First-principles data

Within r2SCAN meta-GGA, amorphous Ta36Si14N50 with one Ta atom replaced by Rh (arithmetic mean over sites) (remark: not checked against measurements; a learned potential made the glass; only 1 site gave a value) is found to have an E_sub with μ_Rh and μ_Ta set to the bulk elements of 1.09 eV.

An H that isn't a hydroxyl's at an O vacancy holding one H (charge 0; with one electron trapped on metals) in amorphous mixed oxide of indium, gallium and zinc in the atomic proportions 1:1:4 was studied in HSE06 on r2SCAN geometries (remark: not checked against measurements; a learned potential made the glass; such forms are almost never the stable ones; some sites may ionize in a larger cell), where its ¹H hyperfine Fermi contact term (4-site average) equals 52 MHz, its ¹H hyperfine Fermi contact term (minimum over 4 sites) equals 5 MHz, its highest isotropic hyperfine constant a_iso of ¹H across 4 sites equals 116 MHz and its 1σ spread in A_iso(¹H) across 4 sites equals 51 MHz.